Simulation summary

Within DFT (r2SCAN), AgCrHfS4 (Cm) is found to have a mean onsite force constant of the silver atoms of 32 N/m, a mean onsite force constant of the chromium atoms of 160 N/m, a mean onsite force constant of the hafnium atoms of 171 N/m and a mean onsite force constant of the sulfur atoms of 133 N/m.
Cs5TlCl6 (C2/m) was studied in r2SCAN+rVV10, where its mean onsite force constant of the cesium atoms equals 31 N/m, its mean onsite force constant of the thallium atoms equals 20 N/m and its mean onsite force constant of the chlorine atoms equals 27 N/m.
MgIn2SnAs4 (I-42m) was studied in r2SCAN+rVV10, where its mean onsite force constant of the magnesium atoms equals 96 N/m, its mean onsite force constant of the indium atoms equals 130 N/m, its mean onsite force constant of the tin atoms equals 167 N/m and its mean onsite force constant of the arsenic atoms equals 146 N/m.
C8H4CuN2O4 (Pnma) was studied in r2SCAN+rVV10, where its mean onsite force constant of the copper atoms equals 192 N/m, its mean onsite force constant of the carbon atoms equals 792 N/m, its mean onsite force constant of the oxygen atoms equals 396 N/m, its mean onsite force constant of the nitrogen atoms equals 667 N/m and its mean onsite force constant of the hydrogen atoms equals 237 N/m.
Heusler Co2TiAl (Fm-3m) was studied in DFT (r2SCAN), where its mean onsite force constant of the cobalt atoms equals 165 N/m, its mean onsite force constant of the titanium atoms equals 209 N/m and its mean onsite force constant of the aluminum atoms equals 173 N/m.
Within DFT (r2SCAN), La3Sn7 (Cmmm) is found to have a mean onsite force constant of the lanthanum atoms of 94 N/m and a mean onsite force constant of the tin atoms of 62 N/m.
titanium(IV) oxide-B was studied in DFT (r2SCAN), where its mean onsite force constant of the titanium atoms equals 373 N/m and its mean onsite force constant of the oxygen atoms equals 220 N/m.
Na3BeAlSi2O8 (P21212) was studied in DFT (r2SCAN), where its mean onsite force constant of the sodium atoms equals 64 N/m, its mean onsite force constant of the beryllium atoms equals 250 N/m, its mean onsite force constant of the aluminum atoms equals 475 N/m, its mean onsite force constant of the silicon atoms equals 762 N/m and its mean onsite force constant of the oxygen atoms equals 326 N/m.